Simulation summary

r²SCAN+rVV10 on r²SCAN geometries run on an extra Co atom in amorphous TiSi2O6, charge 0, mean over cells' lowest sites (remark: not checked against measurements; a learned potential made the glass; charge or spin leaves the guest in some cells) finished: E_sol (ref. bulk Co) = 1.83 eV, solution energy relative to an isolated Co atom = -3.06 eV
r²SCAN-D4/SMD//B3LYP-D4 run on aqueous F⁻-assisted H2O2 oxidation of the Si-Si bond of SiH2(OH)-SiH3, a cluster model for silicon, stepwise oxidation by 1 molar preassociated etchant with 3 added explicit waters (remark: this method missed its lab check) finished: complexation free energy at 25 °C (reactant complex minus separated reactants) = 6.5 kJ mol⁻¹, relative Gibbs energy of intermediate 1 (adduct, 25 °C, separated reactants = 0) = 36.5 kJ mol⁻¹, ΔG‡ of TS2 (2 H transfers) measured from the separated reactants at 25 °C = 37.5 kJ mol⁻¹, free energy of intermediate 2 (an adduct) with respect to the isolated reactants at 25 °C = 36.0 kJ mol⁻¹, Gibbs energy of the third transition state relative to the separated reactants (Si-O forming, Si-Si breaking, O-O breaking and H transfer, 25 °C) = 23.0 kJ mol⁻¹, G_rel of the product complex (25 °C, reference: infinitely separated reactants) = -513.7 kJ mol⁻¹
DFT (PBEsol) run on bare Ir(111) surface, band of the wag of CH2 bonded to C and Ir (mixed with the rock of CH3 bonded to C; one mode per cell) at the reacting site after the step ZnEt2 → ZnEt* + Et*, slab model with a cell area of 1.0 nm² (remark: not checked against measurements; the product may have lower forms) finished: absolute IR intensity A per cell (E-field perpendicular to the surface) = 23 km/mol
B3LYP-D4/C-PCM run on Si–N bond cleavage in SiH3–NHSiH3 (cluster model of H-rich nitride or polysilazane) by H3PO4 in aqueous solution, associative pathway, 3 additional explicit waters, etchant concentration 1 mol/L (remark: this method missed its lab check; rough, as its top isn't a saddle; ωB97M-V's Si-N barriers are far below those from measured etch rates) finished: rise in G at 25 °C evaluated between the same two points as the ωB97M-V barrier = 58.9 kJ mol⁻¹
r²SCAN+rVV10//rev-vdW-DF2 run on I loss from SiH2I2* to give SiH2I* and I* on the Si-terminated (112) facet of tetragonal-phase MoSi2 already carrying 6.5 Br adatoms per nm², periodic surface cell of 1.24 square nanometres (remark: the same calculation in rev-vdW-DF2 missed its lab check on clean surfaces' barriers; the surface itself rearranges; the layer has a lower arrangement that the search missed; the barrier may be too high, as the path starts above the reactants' lowest state; the layer rearranges into a higher form than its reference, and a lower one may exist) finished: transition-state energy relative to the adsorbed reactant = 2.41 eV
optB86b-vdW on r²SCAN geometries run on RuSi in Pm-3m, Sn migration by the vacancy mechanism, starting from Sn on Ru's site and a vacancy of Ru, whose lowest pair has Sn moved to Si's site, rich limits set by the pure elements or spontaneous vacancies, ignoring other compounds (remark: the same calculation in r2SCAN missed its lab check; may not be converged with the cell's size; an upper bound; diffusion in real samples may be far faster) finished: Ru-rich activation energy for diffusion via equilibrium vacancies = 3.95 eV, Si-rich activation energy for diffusion via equilibrium vacancies = 3.35 eV
r²SCAN+rVV10 run on short-circuited Rh/KNbO3/Rh heterostructure (tetragonal P4mm film, all layers (001)-oriented), 16 cation planes, lower termination NbO2, upper termination KO, face-centered cubic Rh epitaxially strained to the film, no intermixing, single domain (remark: not checked against measurements) finished: minor principal strain imposed on the electrode to fit the film (positive in tension) = 4.6 %, major principal strain imposed on the electrode to fit the film (positive in tension) = 4.6 %
DD-r²SCAN run on zinc blende gallium arsenide in F-43m, S incorporated on the As sublattice complexed with interstitial H (S_As–H_i), total spin moment of 0 μB in the +2 charge state and 1 μB in the +1 charge state, with a metastable structure in the +2 charge state (remark: one charge is never the lowest (negative U); the pair isn't bound at some charges) finished: (2+/+) CTL above the VBM = 0.48 eV, (2+/+) CTL below the CBM = 0.87 eV
HSE06 ΔSCF on r²SCAN+rVV10 geometries run on Si(100)-(2×1) with two Cl atoms per dimer, one at each end, F atom (in F5Ta; bonded to Ta; F-Ta 1.83 Å) of reacted TaF5 (turned into ClF5Ta (with Cl from the slab, on Si)), surface coverage 0.85 nm⁻² (remark: not checked against measurements; other products may be lower) finished: core-level F 1s binding-energy shift relative to F bonded to Ta in gaseous TaF5, a mean over 5 such atoms = -1.21 eV
DD-PBE0 on HSE06 geometries run on baddeleyite-type hafnia, Al incorporated on the Hf sublattice complexed with Si incorporated on the Hf sublattice (Al_Hf–Si_Hf), charge 0, spin 1/2, about C1 symmetry, nucleus: O with 1 O at 2.13 Å and 3 Hf at 2.14 to 2.20 Å, with the most spin (remark: a lower, rearranged state exists) finished: isotropic part of the ¹⁷O hyperfine tensor = -78.3 MHz, anisotropic part b of the ¹⁷O hyperfine interaction (A∥ = a_iso + 2b) = -92.5 MHz, electric quadrupole interaction constant eQV_zz/h of O-17 = -8.24 MHz, local spin population from Voronoi analysis = 0.571 electrons
r²SCAN+rVV10 run on hydroxyl-terminated hexagonal La2O3(0001) with a surface OH density of 10.0 nm⁻², reaction O-H* + LaCp3 → O-La(C5H5)2* + CpH (first ligand exchange), 1.20 nm² simulation cell finished: La–O distance for the bond formed in the reaction, in the product = 2.49 Å
binary-encounter-Bethe (BEB) theory on G0W0 levels//ωB97X-D3(BJ) run on gaseous AlCl3(thf), name: trichloro(tetrahydrofuran)aluminium (remark: not checked against measurements) finished: electron collisional ionisation rate coefficient in a Maxwellian plasma with kT_e = 2 eV = 4.2e-16 m³/s, electron collisional ionisation rate coefficient in a Maxwellian plasma with kT_e = 3 eV = 4.1e-15 m³/s, electron collisional ionisation rate coefficient in a Maxwellian plasma with kT_e = 5 eV = 3e-14 m³/s, electron collisional ionisation rate coefficient in a Maxwellian plasma with kT_e = 10 eV = 1.7e-13 m³/s
r²SCAN+rVV10 run on (101) face of α-cristobalite (SiO2) bearing 4.9 single silanols (≡Si–OH) per square nanometre, reaction O-H* + TiCp(NMe2)3 → O-Ti(C5H5)(NMe2)2* + HNMe2 (first ligand exchange), computational cell spanning 1.63 nm^2 (remark: the saddle covers only a later part of the step; so low a frequency is only rough) finished: lower bound on the imaginary frequency of the transition state = 56 1/cm
RPBE-D3(0) on r²SCAN+rVV10 geometries run on one B atom on free-standing monolayer 1H-MoS2 with O in place of one S of the upper face, where it lands from above (remark: bonds of the sheet break open) finished: total spin moment Ms = 1 μB
harmonic transition-state theory on rev-vdW-DF2 run on reaction Ru(CH2CHCHCH2)(PhEt)* + O* → Ru(PhEt)* + CH2CHCHCH2O* on Ru(0001), PhEt: ethylbenzene (remark: this method missed its lab check on barriers; a bond is so stretched that an adsorbate may be little more than its pieces; the barrier may be far too high, as the path may not begin at the reactant's lowest pose; only an estimate, as no saddle converged) finished: common logarithm of the rate constant of the forward reaction in s⁻¹ per site, at 200 °C and unit coverages = -9.2, common logarithm of the rate constant of the forward reaction in s⁻¹ per site, at 300 °C and unit coverages = -5.4, common logarithm of the rate constant of the forward reaction in s⁻¹ per site, at 400 °C and unit coverages = -2.8
HISS run on near-interface V_Al, Si3N4 on the polar faces of Al0.25Ga0.75N, 5.8 Å into the Al0.25Ga0.75N from interface 1, the metal face, (0001), of Al0.25Ga0.75N against Si3N4, at a site bonded to 4 N, Fermi level at the VBM of Al0.25Ga0.75N, against fcc Al (remark: one site in one model; a hybrid's energy for a metal is a doubtful reference; not checked against measurements) finished: defect formation energy in charge state 0 = 10.03 eV, defect formation energy in charge state -1 = 11.88 eV, defect formation energy in charge state -2 = 14.03 eV
optB88-vdW on rev-vdW-DF2 geometries run on clean RuO2(110) surface, ordered monolayer of the amine C18H39N (R-NH2 → RNH2*, R = octadecyl), 2-molecule cell, 3.4 molecules/nm² (remark: not checked against measurements; r2SCAN+rVV10's magnetism here may be an artefact; without spin, though the layer may be magnetic) finished: average reaction energy per adsorbate (uncoated surface and gas as reference, negative = favourable) = -4.04 eV
r2SCAN meta-GGA run on a-In-Ga-O (cation ratio In:Ga = 1:1), O atom (neighbours Ga at 1.89 Å (which has 4 O), Ga at 1.92 Å (4 O), Ga at 1.97 Å (5 O); 2.43 Å from the defect) at an O vacancy holding one H (charge +1; as H on metal; the missing O was bonded to 3 Ga; nearest metals Ga at 1.7 Å, Ga at 2.0 Å, Ga at 2.3 Å, Ga at 3.3 Å and In at 3.5 Å) (remark: not checked against measurements; a learned potential made the glass; without the cell's charged background, about 0.2 eV higher per unit of positive charge; with the core hole its sign may differ) finished: O 1s BE shift (initial state only) vs. mean O BE of the defect-free film = 0.95 eV, initial-state O 1s core-level binding energy shift relative to the same atom in the defect-free structure = 0.61 eV
r²SCAN ΔSCF on r²SCAN+rVV10 geometries run on pristine Cu(100), F atom (bonded to 2 Cu of the surface) of adsorbed atomic F, surface coverage 0.99 nm⁻² (remark: its lab check passed, but had no case like this) finished: F 1s core-level binding energy (CLBE, Fermi-level reference, aligned to one measured peak) = 682.80 eV
a mean-field microkinetic model on optB88-vdW//rev-vdW-DF2 (worse than guessing on published processes) run on thermal ALD of ZrSi2 on Si-terminated ZrSi2(021) (setting with c < a < b) by sequential exposure to ZrCl4, SiH4 and finally H2, doses: 10 Pa for 2 s then 100 Pa for 10 s then 100 Pa for 10 s, with 5 s purges (remark: this model missed its lab check; some by-products' volatility is assumed; no growth of ZrSi2; that may be false, as this functional puts deposition too far uphill) finished: net Si deposition per ALD cycle at 100 °C = 0.00 atoms/nm², net Zr deposition per ALD cycle at 100 °C = 0.00 atoms/nm², net Si deposition per ALD cycle at 200 °C = 0.00 atoms/nm², net Zr deposition per ALD cycle at 200 °C = 0.00 atoms/nm², net Si deposition per ALD cycle at 300 °C = 0.051 atoms/nm², net Zr deposition per ALD cycle at 300 °C = 0.026 atoms/nm²
rev-vdW-DF2 run on Pt(PF3)* → Pt* + PF3* on the Si-terminated PtSi(011) surface (b < a < c setting) with 10.1 Si nm⁻² preadsorbed, periodic surface cell of 1.58 square nanometres (remark: this method missed its lab check on clean surfaces' barriers; the saddle has no imaginary mode on a rigid slab; it binds differently on the clean surface) finished: difference in gas-referenced transition-state energy between the covered and clean surfaces (covered − clean) = -0.94 eV
r²SCAN on r²SCAN+rVV10 geometries run on BPSG dielectric containing three boron and two phosphorus atoms per 14 silicon atoms (represented by Si28B6P4O75), reaction P=O + HCl → P(Cl)-OH of one molecule with one P=O bond, at the bond with the lowest TS energy found (remark: barely checked against measurements; the glass is a bond-switching model; probably about 0.2 eV too low, to judge by coupled cluster on molecules; the molecule may have easier ways to react) finished: activation barrier ΔE‡ referenced to the molecule's most stable precursor state at the bond = 1.03 eV
rev-vdW-DF2 run on bare Al(111), ordered monolayer of the thiol C2H6S (R-SH → RS* + ½ H2, R = ethyl), 4.15 molecules per nm², 2 per cell (remark: this kind of calculation missed its lab check; such changes were mostly too negative; a thicker slab binds a little more weakly) finished: work function shift ΔΦ on coating = -0.94 eV
r2SCAN meta-GGA run on polar Pca2₁ phase of Hf0.5Zr0.5O2 with 12.5 cat.% Ti, (111)-oriented film, ε = -2% (biaxial), one Hf14Zr14Ti4O64 special quasirandom structure, monodomain, x1 along the long cell axis, x3 along P referenced to fluorite (remark: not checked against measurements) finished: e33 = -2.03 C/m2, e31 = -2.56 C/m2, e32 = -2.26 C/m2, e15 = -0.43 C/m2, e24 = 0.84 C/m2
harmonic transition-state theory on r²SCAN+rVV10//rev-vdW-DF2 run on reaction AlH3(N(CH3)3)* → AlH3* + N(CH3)3* on Al-terminated θ-CuAl2(001) precovered with 1.1 hfac per nm², 1.83 nm² cell, hfac: hexafluoroacetylacetonate (remark: the same calculation in rev-vdW-DF2 missed its lab check on clean surfaces' barriers; the saddle has no imaginary mode on a rigid slab; may be too fast, as any rise to the separated fragments isn't counted) finished: decadic logarithm of the forward rate coefficient in s⁻¹ at 200 °C = 1.1, decadic logarithm of the forward rate coefficient in s⁻¹ at 300 °C = 3.2, decadic logarithm of the forward rate coefficient in s⁻¹ at 400 °C = 4.8, log10(sr) at 300 °C, with sr the reactive sticking coefficient without blocking by the layer = 0.0
DFT-LDA run on polar orthorhombic (Pca21) ZrO2 with Ca on 6.25% of the cation sites and Ta on 12.5% of the cation sites, stress-free, one quasi-random Zr26Ta4Ca2O64 cell (remark: not checked against measurements) finished: ⟨ε∞⟩ = 5.51
PBEsol on HSE06 geometries run on HZO (HfZrO4) in Pc, Al incorporated on the Zr sublattice complexed with W incorporated on the Hf sublattice (Al_Zr–W_Hf), polar orthorhombic phase, Hf and Zr in alternate (001) planes, charge +2, spin 1/2, about C1 symmetry, nucleus: W with 7 O at 1.83 to 2.20 Å, part of the defect, 3.27 Å from the atom with the most spin (remark: transition-metal guests' couplings missed their lab check; the PAW potential made test molecules' isotropic parts too large; the isotropic part lacks core polarization) finished: isotropic component of the ¹⁸³W hyperfine interaction = -2.10 MHz
PBEsol ΔSCF on HSE06 geometries run on a-Hf0.5Zr0.5O2-coated a-SiO2, O atom (bonded to 1 H at 0.97 Å, 1 Si at 1.70 Å and 1 Hf at 2.21 Å; bonded to the added H; 0.9 Å into the amorphous SiO2 from the interface) at interstitial H (charge +1; 1.7 Å into the amorphous SiO2 from the interface) in a stack (remark: atoms' shifts narrowly missed their lab check; one small model of the interface) finished: O 1s binding energy shift with respect to the same atom without the defect = 3.13 eV, O 1s binding-energy shift excluding final-state screening, vs. the same atom with no defect = 2.40 eV, O 1s ΔBE, final-state part (with defect minus without, same atom) = 0.73 eV
r2SCAN meta-GGA run on amorphous In-Ga-Zn oxide (In:Ga:Zn = 2:3:1), O atom (bonded to 1 In, 1 Ga and 2 Zn; 3.31 Å from the defect) at interstitial H (charge +1; as a hydroxyl; nearest metals Ga at 2.6 Å, Zn at 2.6 Å, In at 2.7 Å, In at 2.7 Å and In at 2.7 Å) (remark: not checked against measurements; a learned potential made the glass; the structure isn't a minimum in HSE06; includes a lasting rearrangement of the glass; without the cell's charged background, about 0.2 eV higher per unit of positive charge; with the core hole its sign may differ) finished: O 1s BE shift (initial state only) vs. mean O BE of the defect-free film = 0.07 eV, initial-state O 1s core-level binding energy shift relative to the same atom in the defect-free structure = 0.00 eV
r²SCAN ΔSCF run on amorphous InGaZnO_x (In/Ga/Zn molar ratio 1/1/4), O atom (of a hydroxyl; neighbours Zn at 2.03 Å (which has 4 O), Zn at 2.12 Å (5 O), In at 2.14 Å (5 O); H at 0.995 Å; 1.0 Å from the defect) at interstitial H (charge +1; as a hydroxyl; nearest metals Zn at 2.4 Å, Zn at 2.4 Å, Zn at 2.4 Å, Zn at 2.6 Å and In at 2.7 Å) (remark: a learned potential made the glass; includes a lasting rearrangement of the glass; without the cell's charged background, about 0.2 eV higher per unit of positive charge) finished: O 1s binding energy relative to the average for oxygen in the defect-free film = 0.97 eV
ωB97X-D3(BJ) run on gas-phase oxidative addition RhCp(CO) + GeH4 → RhH(GeH3)Cp(CO) finished: ΔS_rxn at 298 K and 1 bar = -150.3 J/(mol K), ΔZPE_rxn = 11.4 kJ mol⁻¹
r2SCAN meta-GGA run on an extra Ar atom in amorphous TiSi, in one cell, at the highest saddle of the easiest endless path, with nearby atoms Ti 2.28, Ti 2.30, Ti 2.79 Å away (remark: a learned potential made the glass) finished: Ar Bader charge = -0.32 e, approximate volume change per added Ar atom = 32.9 Å^3, greatest distance moved by a host atom (one of the titanium atoms) = 1.05 Å